Calculated properties

## parallel bilayer CdBr2, AbC AbC → AbC BcA sliding, stacking listed bottom to top, anions in uppercase
DFT (LDA) results
remark: not checked against measurements
lattice constant (fixed at the lone layer's): 3.891 Å
sliding barrier (out of AbC AbC stacking): 13.70 meV per unit cell
sliding barrier per area (out of AbC AbC stacking): 1.045 meV/Å²
sliding barrier (out of AbC BcA stacking): 11.80 meV per unit cell
peak interlayer shear stress (out of AbC AbC stacking): 234 MPa

## amorphous InGaZnO4 surface with OH at an areal density of 6.9 nm⁻², N atom (in C4H13N2OTi; bonded to 2 C and Ti, and to Ga of the surface) of the adsorbed product of the step O-Ti(NMe2)3* + H2O → O-Ti(NMe2)2(OH)* + HNMe2 (earlier: Ti(NMe2)4 binds at O-H and loses NMe2 as HNMe2), 0.86 nm⁻² coverage
r2SCAN on r2SCAN+rVV10 geometries results
remark: one small patch, and a learned potential made the glass; the surface is metastable, as it has a lower form; the product may have lower forms
Bader charge of N (ground state): -1.27 e
Bader charge of N (with the core hole, counting its charge): -1.20 e
adsorbate's gain of Bader electrons with the core hole (which overstates the charge transfer): 0.29

## Mg atom inserted into amorphous Hf41Si11N48, relaxed from the largest voids, site-averaged
PBEsol on r2SCAN geometries results
remark: not checked against measurements; a learned potential made the glass
solution energy (against bulk Mg): 0.17 eV

## H3PO4-mediated Si–O bond scission in the SiO2 model cluster Si(OH)3-OSi(OH)3 in water, 1 supplementary explicit water, [etchant] 1 mol/L, associative route offered as an alternative to the lowest one found
PBE0-D3(BJ)/SMD//B3LYP-D4 results
remark: this method missed its lab check
Gibbs energy barrier at 25 °C (largest rise from the reactants or any minimum reached first): 82.7 kJ/mol

## rhombohedral LaAlO3, Cr in an interstitial position (Cr_i), at the energy minimum of the migration path
DFT-PBEsol results
remark: rough, as the host's stress is far from linear; a rival form or path lies close; the supercell may bias an open shell's anisotropy; not checked against measurements
lowest principal value of the elastic dipole (positive if it expands the crystal) (charge +2, Fermi level at the valence band top): 13.9 eV
middle principal value of the elastic dipole (positive if it expands the crystal) (charge +2, Fermi level at the valence band top): 18.6 eV
highest principal value of the elastic dipole (positive if it expands the crystal) (charge +2, Fermi level at the valence band top): 32.1 eV

## a-Si:H with C_H = 10 at.% (simulation cell: H12Si108), reaction Si-H + NH3 → Si-NH2 + H2 of one molecule with one Si-H bond, one selected 1.5 Å bond with a low TS, the attacked Si bonded to H at 1.50 Å and to Si at 2.32, 2.36 and 2.37 Å, the leaving H bonded to 1 Si
PBE0-D3(BJ) on r2SCAN+rVV10 geometries results
remark: not checked against measurements; a learned potential made the glass; some cells of the glass have a lower form
energy of the molecule beside the bond before it reacts (relative to the free gas and the empty glass): -0.18 eV

## aqueous conversion of [Ce(C6H6NO6)(H2O)5] (distorted capped square antiprismatic, doublet, ligand bound by 1 amine N and 3 carboxyl O) to [Ce(C6H6NO6)(H2O)4] (dodecahedral, doublet, ligand bound by 1 amine N and 3 carboxyl O), balanced by liquid water; ligand, in any protonation state: nitrilotriacetate
ωB97M-V/SMD//B3LYP-D4 with no outer waters results
remark: not checked against measurements
standard Gibbs energy change at 25 °C: 0.5 kJ/mol

## hexagonal Ta2AlC [P63/mmc, #194], vacancy-mediated migration of Nb, occupying the Al lattice site, associated with a missing Al atom
PBEsol on r2SCAN geometries results
remark: not checked against measurements; activation energies built on it missed their lab check
migration barrier (within the (001) plane): 1.22 eV
top of the highest hop in which the guest moves (above the lowest guest-vacancy pair): 1.22 eV

## As on Ga's site near the interface of HfO2 on GaAs(110), 7.1 Å into the GaAs from interface 2, the lower (110) face of GaAs against HfO2, at a site bonded to 4 As
DFT (r2SCAN) results
remark: one site in one model; shallow levels aren't counted
stable charge with the Fermi level at the VBM of GaAs: 2 e
stable charge with the Fermi level at the CBM of GaAs: 0.00 e

## Zn_2 on O-terminated TiN(111), O filling every site of the next N layer, most stable structure located, not reacted with the substrate
r2SCAN+rVV10 results
remark: this method missed its lab check; an idealized termination
binding energy per atom against isolated adatoms (positive if bound): 0.57 eV
energy to detach one atom as an isolated adatom: 1.15 eV
energy per atom relative to the bulk metal: 0.95 eV
binding energy per atom against free atoms (positive if bound): 0.74 eV

## an O vacancy with added H near the interface of amorphous Al2O3 on amorphous SiO2, 0.5 Å into the amorphous SiO2 from interface 1
DFT (r2SCAN) results
remark: one site in one model; includes a wider rearrangement of the stack; not checked against measurements
binding energy (positive if bound) relative to interstitial H 4.3 Å into the amorphous SiO2 (Fermi level at the CBM of amorphous Al2O3): 0.85 eV

## h-BN [P63/mmc], Al on B's site next to N on B's site, at the measured lattice, charge -1, spin 1/2, about C1 symmetry, nucleus: N with 2 B at 1.41 Å and 1 Al at 1.80 Å, 3.4 Å from the atom with the most spin
hybrid DFT (HSE06) results
remark: this charge is never the stable one; a lower, rearranged state exists
net p spin on the atom (in its PAW sphere): 0.030 electrons

## P-3m1 HfS2 doped with 1.7×10^21 cm^-3 N on S sites (5.56% substitution), layered bulk, periodic dopants (q = 0), undoped r2SCAN+rVV10 cell, w/o SOC
TASK on r2SCAN+rVV10 geometries results
remark: not checked against measurements
Fermi level below the valence band edge (undoped host with as many holes in jellium): 0.243 eV

## monoclinic HfO2(001) between TiN(111) electrodes, Ti atom (bonded to 1 H at 1.95 Å, 3 N at 2.03 to 2.10 Å and 1 O at 2.21 Å; bonded to the added H; in the electrode's outer plane) at interstitial H (0.9 Å outside the electrode's outer plane) in a stack
r2SCAN ΔSCF results
remark: atoms' shifts narrowly missed their lab check; one small model of the interface
core-level Ti 2p3/2 binding energy (from the Fermi level, calibrated to one measured line): 454.68 eV
core-level Ti 2p binding-energy shift (relative to the mean line inside the electrode without the defect): -0.53 eV

## NbB2 [P6/mmm], Ge on B's site
RPBE on r2SCAN geometries results
remark: not checked against measurements
solution energy (against bulk Ge and bulk B): 4.63 eV

## amorphous In-Zn oxide (In:Zn = 1:2), Zn atom (neighbours O at 1.89, 1.96 and 2.02 Å; H at 1.68 Å; nearest metal Zn at 2.73 Å; 1.68 Å from the defect) at an O vacancy holding one H (charge +1; as H on metal; the missing O was bonded to 1 In and 3 Zn; nearest metals Zn at 1.7 Å, In at 1.9 Å, Zn at 2.2 Å, Zn at 2.7 Å and In at 3.3 Å)
LAK on r2SCAN geometries results
remark: such values missed their lab check; a learned potential made the glass
quadrupole coupling C_Q of ⁶⁷Zn: -22.6 MHz
field-gradient asymmetry η: 0.46

## a-InZnO (In:Zn = 5:1), O atom (bonded to 4 In at 2.22 to 2.62 Å), defect-free quenched configuration #7
HSE06 on r2SCAN geometries results
remark: such values missed their lab check; a learned potential made the glass; the sign means little, as η is near 1
quadrupole coupling C_Q of ¹⁷O: -1.82 MHz

## cubic HfN [Fm-3m, #225], vanadium-on-Hf substitution, chemical potentials bounded by the elemental phases or spontaneous vacancy formation, competing compounds not considered
DFT (r2SCAN) results
remark: not checked against measurements
solution energy (Hf-rich, V from bulk V): 0.60 eV
solution energy (N-rich, V from bulk V): -0.29 eV

## V_O defect in amorphous In-Nb oxide, In/Nb = 5/1, site-averaged, EF at the CBM, relative to ½O2
DD-PBE0 results
remark: a learned potential made the glass; not checked against measurements; single trapped electrons weren't searched, and may be lower in hybrids; some of its traps are shallow in r2SCAN, and may ionise in a larger cell; at some sites another trap is over 1 eV lower
formation energy (charge 0): 3.56 eV

## tetragonal ZrSiO4 [I41/amd, #141], H in an interstitial position next to a P-on-Si substitution (H_i–P_Si), most stable geometry for each charge state
DFT (r2SCAN) results
remark: the pair may not be bound; not checked against measurements
transition level above valence band (+2/0): 3.39 eV
pressure coefficient of the transition level's height above the valence band (+2/0): -3 meV/GPa
pressure coefficient of the transition level's depth below the conduction band (+2/0): 31 meV/GPa

## diffusion of the interstitial F along the coincidence interface of tetragonal WSi2(110) with Ti-terminated TiN(111), domain-matched at 4:9 surface unit cells, 0.2° twist, TiN carrying strains of 1.2% and 0.4%
DFT-PBEsol results
remark: the same calculation in r2SCAN missed its lab check; an idealized interface
migration barrier (along [-111]): 1.49 eV
migration barrier (in the plane, perpendicular to [-111]): 1.49 eV
migration barrier in the easiest direction minus the bulk's: 1.20 eV
migration barrier in the easiest direction minus the bulk's, plus the segregation energy: -3.13 eV

## the reaction TiF4(g) + 12 SiH2I2(g) → TiSi2(s) + 6 SiI4(g) + 4 SiH3F(g) + 6 H2(g)
ωB97M(2) with measured sublimation enthalpies and rev-vdW-DF2's formation energy of the solid results
remark: the same calculation in ωB97M-V missed its lab check
reaction enthalpy at 298 K: -1.34 eV

## 6-coordinate surface site on α-AlF3(01-12), reaction AlBr2* + F* + HBr(g) → AlBr3* + HF(g) at a top Al atom (originally bonded to 6 F), surface unit cell of 1.92 nm²
ωB97M-V//r2SCAN+rVV10 results
remark: not checked against measurements; a state may be metastable
reaction energy of the ligand's uptake: 1.75 eV

## gaseous ReO2Cl3, name: trichlorodioxorhenium
binary-encounter-Bethe (BEB) theory on G0W0 levels//ωB97X-D3(BJ) results
remark: not checked against measurements
peak total electron-impact ionization cross section: 17.0 Å²
electron energy at the peak of the ionization cross section: 78 eV

## adsorbed cyclo[CH2CH2CH2CH2CH2] on η2-phase CuAl(001) with Al/Cu termination (lattice axes ordered b < c < a)
detailed balance with unit sticking on r2SCAN+rVV10//rev-vdW-DF2 results
remark: the same calculation in rev-vdW-DF2 missed its lab check on binding energies
log10 of the desorption rate constant in s⁻¹ (200 °C): 11.4
log10 of the desorption rate constant in s⁻¹ (300 °C): 12.0
log10 of the desorption rate constant in s⁻¹ (400 °C): 12.5

## the reaction Si2Cl6* → SiCl2SiCl3* + Cl* on Ni-terminated δ-Ni2Si(100) (axes b < a < c) precovered with 3.8 CO per nm², 1.05 nm² cell
rev-vdW-DF2 results
remark: this method missed its lab check on clean surfaces' barriers; the layer rearranges into a higher form than its reference, and a lower one may exist; DFT didn't follow the whole path
activation barrier from the adsorbed reactant: 0.42 eV

## surface dissociation step CH2CHCHCO* + * → CH2CCHCO* + H* on Al/Ru-terminated RuAl(110)
harmonic transition-state theory on optB88-vdW//rev-vdW-DF2 results
remark: the same calculation in rev-vdW-DF2 missed its lab check on barriers
log10 of the forward rate constant in s⁻¹ (200 °C): 7.4
log10 of the forward rate constant in s⁻¹ (300 °C): 8.5
log10 of the forward rate constant in s⁻¹ (400 °C): 9.3
log10 of the backward rate constant in s⁻¹ (300 °C, per site at unit coverages): 7.5
log10 of the reaction probability per collision from the gas (300 °C): 0.0

## a-GaZnO (Ga:Zn = 1:1), Ga atom (bonded to 4 O; 3.53 Å from the defect) at an O vacancy holding one H (charge +1; as H on metal; the missing O was bonded to 2 Ga and 1 Zn; nearest metals Ga at 1.8 Å, Zn at 2.0 Å, Ga at 2.8 Å, Ga at 3.5 Å and Ga at 3.6 Å)
HSE06 on r2SCAN geometries results
remark: such values missed their lab check; a learned potential made the glass; the sign means little, as η is near 1
quadrupole coupling C_Q of ⁷¹Ga: -28.7 MHz

## surface reaction ZrBr4* + H* → ZrBr3* + HBr* on D0₂₃-structured ZrAl3(110) terminated by Al
RPBE//rev-vdW-DF2 results
remark: the path's real top is probably higher; only an estimate, as no saddle converged
activation barrier from the separately adsorbed reactants: 2.07 eV

## Ni vacancy on Al-terminated D513 Ni2Al3(10-11), most stable bulk-truncated termination
DFT-PBEsol results
remark: not checked against measurements
effective formation energy (against the bulk, stoichiometric crystal at 300 °C): 0.35 eV

## gaseous Al(OH)3, name: trihydroxoaluminium
binary-encounter-Bethe (BEB) theory on Hartree-Fock orbitals with an ωB97M-V threshold results
remark: this method missed its lab check
peak total electron-impact ionization cross section: 7.74 Å²

## surface-hydroxylated anatase TiO2(001) (4.7 OH_t/nm²), C atom (in C4H13N2Si; bonded to 3 H and N; 2.2 Å above the adsorbate-free surface's top heavy atom) of the adsorbed product of the step O-H* + SiH(NMe2)3 → O-SiH(NMe2)2* + HNMe2, 0.78 nm⁻² coverage
HSE06 ΔSCF on r2SCAN+rVV10 geometries results
remark: its lab check passed, but had no case like this; the real surface's full reconstruction is left out; the product may have lower forms
core-level C 1s binding energy (from the vacuum level of the adsorbate-free surface, calibrated to one measured line): 290.78 eV